Calculated properties

PtNb2C (space group P6_3/mmc) | isotropic Eliashberg theory in r2SCAN | superconducting temperature by isotropic Eliashberg theory in r2SCAN 7.0 K